crystal, space group, method, result
Ge3SCl4, Cc, r2SCAN+rVV10, average Bader charge of Ge 1.08 e; average Bader charge of S -0.86 e; average Bader charge of Cl -0.59 e
K2InSn2Cl7, Imm2, r2SCAN+rVV10, average Bader charge of K 0.86 e; average Bader charge of In 0.82 e; average Bader charge of Sn 1.30 e; average Bader charge of Cl -0.73 e
Cr2CAs, R-3m, r²SCAN, average Bader charge of Cr 1.18 e; average Bader charge of C -1.57 e; average Bader charge of As -0.79 e
Ba3Pt4Al4, Cmcm, r²SCAN, average Bader charge of Ba 1.26 e; average Bader charge of Pt -2.70 e; average Bader charge of Al 1.76 e
ordered SrZn2In0.5Ga1.5, P-4m2, r²SCAN, average Bader charge of Sr 1.36 e; average Bader charge of Zn -0.28 e; average Bader charge of In -0.17 e; average Bader charge of Ga -0.47 e
MgPt7Ge2, I4/mmm, r²SCAN, average Bader charge of Mg 1.67 e; average Bader charge of Pt -0.48 e; average Bader charge of Ge 0.85 e
LiMoF6, C2/m, r2SCAN+U, average Bader charge of Li 0.93 e; average Bader charge of Mo 3.02 e; average Bader charge of F -0.66 e
Nb3Pd2, I4/mmm, r²SCAN, average Bader charge of Nb 0.60 e; average Bader charge of Pd -0.90 e
HfIrPtZn, F-43m, r²SCAN, average Bader charge of Hf 1.89 e; average Bader charge of Ir -1.25 e; average Bader charge of Pt -1.15 e; average Bader charge of Zn 0.51 e
ordered KBa0.5Sr0.5Cl3, P21/c, r2SCAN+rVV10, average Bader charge of K 0.87 e; average Bader charge of Ba 1.61 e; average Bader charge of Sr 1.62 e; average Bader charge of Cl -0.83 e
IrZnSn, P4/nmm, r²SCAN, average Bader charge of Ir -0.94 e; average Bader charge of Zn 0.38 e; average Bader charge of Sn 0.56 e
Y4Zn3Sn, R-3m, r²SCAN, average Bader charge of Y 1.46 e; average Bader charge of Zn -1.32 e; average Bader charge of Sn -1.88 e
SrCu4Sb2, P42/mnm, r²SCAN, average Bader charge of Sr 1.35 e; average Bader charge of Cu 0.01 e; average Bader charge of Sb -0.70 e
CrSn3(PO4)6, R3, r²SCAN, average Bader charge of Cr 2.35 e; average Bader charge of Sn 2.80 e; average Bader charge of P 3.91 e; average Bader charge of O -1.43 e
B2O3, C2/m, r2SCAN+rVV10, average Bader charge of B 2.45 e; average Bader charge of O -1.63 e
Pt3As2, C2/c, r²SCAN, average Bader charge of Pt -0.27 e; average Bader charge of As 0.40 e
Sc4Ta2Ge3C3, C2/c, r²SCAN, average Bader charge of Sc 1.62 e; average Bader charge of Ta 1.54 e; average Bader charge of Ge -1.09 e; average Bader charge of C -2.09 e
Sr2(CN2)Cl2, C2/m, r²SCAN, average Bader charge of Sr 1.64 e; average Bader charge of C 1.72 e; average Bader charge of N -1.66 e; average Bader charge of Cl -0.83 e
ScZr2Co3, P4/mmm, r²SCAN, average Bader charge of Sc 1.47 e; average Bader charge of Zr 1.36 e; average Bader charge of Co -1.40 e
Ca3Y9Al18CrSiO48, P1, r2SCAN+U, average Bader charge of Ca 1.60 e; average Bader charge of Y 2.26 e; average Bader charge of Al 2.57 e; average Bader charge of Cr 2.26 e; average Bader charge of Si 3.30 e; average Bader charge of O -1.60 e
InGa2, P63/mmc, r²SCAN, average Bader charge of In 0.21 e; average Bader charge of Ga -0.11 e
GeSb3Se6, R3, r2SCAN+rVV10, average Bader charge of Ge 0.78 e; average Bader charge of Sb 1.00 e; average Bader charge of Se -0.63 e
RbSrMnI5, C2/c, r2SCAN+U+rVV10, average Bader charge of Rb 0.85 e; average Bader charge of Sr 1.55 e; average Bader charge of Mn 1.18 e; average Bader charge of I -0.72 e
Mg4GaSn2, P1, r²SCAN, average Bader charge of Mg 1.46 e; average Bader charge of Ga -2.25 e; average Bader charge of Sn -1.79 e
CsZnPO4, Pna21, r²SCAN, average Bader charge of Cs 0.90 e; average Bader charge of Zn 1.40 e; average Bader charge of P 3.88 e; average Bader charge of O -1.55 e
Zr4GeSb7, Pm, r²SCAN, average Bader charge of Zr 1.47 e; average Bader charge of Ge -0.59 e; average Bader charge of Sb -0.75 e
MgMnPd2, I4/mmm, r²SCAN, average Bader charge of Mg 1.59 e; average Bader charge of Mn 0.72 e; average Bader charge of Pd -1.15 e
GaVI4, P2/m, r2SCAN+U+rVV10, average Bader charge of Ga 0.74 e; average Bader charge of V 1.24 e; average Bader charge of I -0.49 e
Mg2Pd4Al3, C2/m, r²SCAN, average Bader charge of Mg 1.61 e; average Bader charge of Pd -1.90 e; average Bader charge of Al 1.47 e
Fr3CrF7, Pbam, r2SCAN+U, average Bader charge of Fr 0.94 e; average Bader charge of Cr 2.32 e; average Bader charge of F -0.74 e
SrMg5Au2, Immm, r²SCAN, average Bader charge of Sr 1.38 e; average Bader charge of Mg 1.15 e; average Bader charge of Au -3.57 e
RhZn2, Cmcm, r²SCAN, average Bader charge of Rh -0.66 e; average Bader charge of Zn 0.33 e